Zr₃NbHf₂C₃N₃ (P31m) by GGA-PBEsol (remark: doubtful: it includes the strain energy of another functional's geometry) → E_mix (ref. HfZrCN and NbZrCN, both P3m1) 8.052 meV/atom